- NbCo2Ni [No. 123]: r2SCAN meta-GGA on-site magnetic moment m_Nb -0.26 μB, on-site magnetic moment m_Co 0.68 μB, on-site magnetic moment m_Ni 0.09 μB
- Ca2CuNiN2 [No. 47]: r2SCAN meta-GGA Drude plasma frequency 3.25 eV, root-mean-square Fermi velocity 5.18 ×10⁵ m/s, ρ0λ product 24.1 ×10⁻¹⁶ Ω m², minimum plasma energy ħω_p 0.52 eV, largest intraband plasma frequency 5.52 eV, product of bulk resistivity and mean free path (ρ0λ) along the optimal axis 8.34 ×10⁻¹⁶ Ω m²
- K2ZnCr2O8·2H2O [No. 15]: r2SCAN meta-GGA bandgap pressure coefficient αP -3.3 meV/GPa, theoretical hydrostatic deformation potential of the gap (dE_g/dlnV) 0.10 eV, theoretical logarithmic volume derivative of the minimum direct bandgap 0.11 eV, bulk modulus B 31.5 GPa
- Cu5Ag2 [I4/mmm]: r2SCAN meta-GGA ε′(633 nm) -12, imaginary dielectric function ε2(633 nm) 6.4
- NaAmO2 [No. 141]: r2SCAN meta-GGA on-site magnetic moment m_Am 5.46 μB, on-site magnetic moment m_O -0.09 μB
- BaRu4Sn6 [No. 121]: r2SCAN meta-GGA mean Bader atomic volume of barium 24.4 Å3, mean Bader atomic volume of ruthenium 19.7 Å3, mean Bader atomic volume of tin 23.1 Å3
- LiFe4CrO8 [No. 12]: r2SCAN+U principal component of the electric field gradient at the lithium site 0.077 ×10²¹ V/m², asymmetry parameter of the electric field gradient at Li 0.40, Li NQCC (absolute value) 0.074 MHz, max. NQR freq. (Li) 0.038 MHz, principal component of the electric field gradient at the chromium site 2.41 ×10²¹ V/m², asymmetry parameter of the electric field gradient at Cr 0.06
- Cd3SnBr8 [No. 166]: r2SCAN+rVV10 DOS effective mass md* of the conduction band 0.35 m0, Nc at 300 K 5.1e+18 cm⁻³, energy difference between the first and second conduction bands 0.50 eV, hole effective mass mp* 1.7 m0, hole density-of-states effective mass 6.6 m0, effective density of states in the valence band at 300 K 4.2e+20 cm⁻³